{"formula": "wurtzite GaN", "sg": "P63mc", "case": "Sn_Ga-F_i associate, charge +1, C1 symmetry, local vibrational mode: the 3rd highest of 3, mainly a stretch of Ga-F, in a phonon gap", "xc": "DFT-r2SCAN", "remark": "its lab check passed, but had no case like this", "harmonic frequency [1/cm]": 441, "ν̃_harm (¹⁴N → ¹⁵N at an N 2.17 Å from the defect F) [1/cm]": 435}
{"formula": "Rh", "sg": "Fm-3m", "case": "kink in the [1-10]-oriented step on the (110) surface, unreconstructed, from the vicinal (15 17 -3) surface with kinks 8.0 Å apart and terraces 10.1 Å wide, mean over the Rh atoms with 9 neighbours within 3.20 Å", "xc": "DFT-PBEsol", "outward displacement from the bulk position normal to the vicinal surface [angstrom]": -0.06, "average relative bond-length change Δd/d_bulk [%]": -1.2, "centroid of the occupied d-projected DOS with respect to EF [eV]": -2.67}
{"formula": "otherwise adsorbate-free GaP(110)", "case": "reaction C2H5* + H* → C2H6(g) (recombinative desorption) at two top atoms that face each other across a trough (Ga-C2H5 and P-H), 1.25 nm² cell", "xc": "rev-vdW-DF2//r2SCAN+rVV10", "remark": "not checked against measurements", "reaction energy ΔE with the products at infinite separation [eV]": -0.28, "reaction energy to the bound products, pre-desorption [eV]": -0.52, "desorption energy of the gas-phase product [eV]": 0.24}
{"formula": "Si(OH)2F–OSi(OH)3 + H3O⁺(aq) (Si–O acid hydrolysis, SiO2 cluster model)", "case": "1 further explicit water, etchant at 1 mol/L, associative path", "xc": "ωB97M-V/SMD//B3LYP-D4", "remark": "this method missed its lab check; no saddle was found, so a constrained structure stands in for it; in ωB97M-V/SMD it lies below a neighboring minimum, so is no barrier from that side; with so few waters the separated reactants lie too high, so the etchant seems too reactive", "Gibbs free energy of the fourth transition state (Si-O bond cleavage) relative to the separated reactants at 25 °C [kJ/mol]": 85.2}
{"formula": "α-Al2O3", "sg": "R-3c", "case": "interstitial Ta, charge +1, spin 1, about S6 symmetry, nucleus: Ta with 6 O at 2.15 Å and 2 Al at 2.30 Å, part of the defect and with the most spin", "xc": "PBEsol on HSE06 geometries", "net unpaired spin inside the atomic Voronoi polyhedron [electrons]": 1.240}
{"formula": "AlSb (F-43m) with Zn on 3.12% of the Al sites (5.4×10²⁰ cm⁻³)", "case": "periodic array of neutral dopants, at the undoped r2SCAN+rVV10 lattice, no spin-orbit coupling", "xc": "LAK on r2SCAN geometries", "remark": "not checked against measurements", "number of valence-band holes per acceptor": 1}
{"formula": "CuAu-ordered GaAlAs2", "sg": "P-4m2", "case": "K_Ga defect, an ordered alloy, in the growth that favours it most, with chemical potentials relative to the elements of -1.08 eV for K and -0.71 eV for Ga", "xc": "r2SCAN with HSE06 band edges", "remark": "not converged with the cell's size; not checked against measurements", "formation energy at the VBM for charge state +1 [eV]": 3.68, "formation energy at the VBM for charge state 0 [eV]": 3.71, "formation energy at the VBM for charge state -1 [eV]": 4.38, "formation energy at the VBM for charge state -2 [eV]": 5.41, "formation energy (EF = Eg/2) [eV]": 3.46}
{"formula": "silicon (100) surface in the 2×1 reconstruction with one hydrogen atom bonded to each dimer atom", "case": "C atom (in C4H10O2Sb; bonded to 3 H and C; one of 2 alike) of the adsorbed product of the step Si-H* + Sb(OEt)3 → Si-Sb(OEt)2* + EtOH, coverage 0.85 per nm²", "xc": "r2SCAN ΔSCF on r2SCAN+rVV10 geometries", "remark": "not checked against measurements; the product may have lower forms", "initial-state part of the C 1s shift (relative to C bonded to 3 H and C in gaseous Sb(OEt)3) [eV]": 0.19}